Simulation summary

We ran PET-MAD-S 1.6 (machine-learned potential) on tetragonal ZnZr2 (I4/mmm) and found that its volume is 20.4 Å³/atom.

When a tetragonal IrLaSi3(1 0 0) slab (I4mm) (6.4 Å slab) is calculated with vdW-DF2, the density of states within about 0.2 eV of the Fermi level is 0.377 states/eV per atom.

We ran PBE+D3(BJ) on NaZnAs (P4/nmm) (remark: doubtful: it includes the strain energy of another functional's geometry) and found that its formation energy is -0.42 eV/atom.

We ran DFT-HSE06 on a rhombohedral SnPbTe2(11-20) slab (R-3m) (6.8 Å slab) (remark: doubtful: the step to a band edge, which was taken from another method's bands, may not hold here) and found that its work function is 4.47 eV.

When monoclinic Zn3MgS3Se (Pm) is calculated with TASK, the hole mass (harmonic mean over directions) is 0.506 m_e.

When a freestanding sheet of monoclinic Sb4SeTe5 (P2/m) (1 ML) is calculated with PBE+D3(BJ) (remark: doubtful), the hole mass (harmonic mean over directions) is 0.527 m_e.

We ran PBE0@PBE on a zinc blende gallium(III) nitride(1 1 0) slab (4.8 Å slab) and found that its calculated band gap is 3.15 eV. Measurements on bulk GaN (cubic, F-43m) find a band gap of 3.3 eV.

We ran DFT-PBE on tin at the silicon position (site 4 of 6) in orthorhombic NiIrSi2 (Pmm2) (8.33% Sn-doped) and found that its lattice constant a is 2.930 Å, its lattice constant b is 3.592 Å, its lattice constant c is 15.10 Å, its mean distance from the doped site to its 6 nearest neighbours is 2.522 Å and its change in volume per atom is 3.132 %.

We ran SevenNet-l3i5+D3(BJ) (machine-learned potential) on a tetragonal Ca2As(1 0 0) slab (I4/mmm) (9.2 Å slab) and found that its surface energy is 0.53 J/m2.

We ran rev-vdW-DF2 on chlorine at the selenium position (site 1 of 3) in trigonal MoNbSe3Te (P3m1) (1 out of 12) (remark: doubtful: the cells may differ in a second way, such as a distortion that only some of them made, so their differences needn't come from the stated change) and found that its density of states within about 0.4 eV of the Fermi level is 0.649 states/eV per atom.

When zirconium at the tantalum position in orthorhombic NbTa2CN2 (Amm2) (8.33% Zr-doped) is calculated with DFT-PBEsol, the lattice constant a is 2.917 Å, the lattice constant b is 9.177 Å, the lattice constant c is 5.183 Å, the mean distance from the doped site to its 6 nearest neighbours is 2.222 Å and the change in volume per atom is 0.848 %.

We ran DFT-PBEsol on α-iron and found that its net magnetic moment is 2.12 μB/atom. As measured, it has a saturation moment per atom of 2.22 μB (ground state).

When a defect stannite zinc indium selenide(1 0 1) slab (15.3 Å slab) is calculated with PET-MAD-S 1.6+D3(BJ) (machine-learned potential), the surface energy is 0.65 J/m2.

We ran DFT (LDA) on tetragonal diiron silicide (I4/mmm) and found that its net magnetic moment is 0.74 μB/atom.

When a neutral sulfur vacancy defect (site 1 of 4) in trigonal WTaS4 (P-3m1) (36 atoms per supercell, pure elements as reference) is calculated with MACE-MPA-0 (machine-learned potential) (remark: doubtful: it includes the strain energy of another functional's geometry), the formation energy is 2.26 eV.

When an orthorhombic CoFeB(0 1 0) slab (Ima2) (7.5 Å slab) is calculated with DFT-PBEsol, the density of states within about 0.2 eV of the Fermi level is 0.847 states/eV per atom, the spin polarisation near the Fermi level is -43.60 % and the largest spin moment on one atom is 2.567 μB.